Simulation summary

1. Ac2BiTe in R-3m: linear response in PBEsol electron-phonon coupling λ 0.27
2. RbNaPb2Te3 in R3m: r²SCAN, of the electrons alone refractive index 3.053, birefringence 0.801
3. NaLaS₂ in I4₁/amd, no. 141: r²SCAN, quasi-harmonic to first order mean linear thermal expansion at 300 K by r2SCAN 19.7 10⁻⁶/K, mean Grüneisen parameter at 300 K by r2SCAN 1.58, thermal pressure coefficient at 300 K by r2SCAN 2.41 MPa/K
4. Sr₃UN₄ in Fmm2, no. 42: HSE06 theoretical band gap 2.46 eV
5. BaMg₃Zn₂ in P6/mmm, no. 191: r²SCAN formation energy -0.13 eV/atom
6. Ca₂CoMnO₆ in R-3, no. 148: r²SCAN+U formation energy -2.19 eV/atom
7. CaMg₂N₂ in P-3m1, no. 164: r²SCAN (remark: without LO-TO splitting) highest zone-center phonon frequency 514 cm-1
8. Be2PI in Pna21: r²SCAN electronic permittivity by r2SCAN 6.10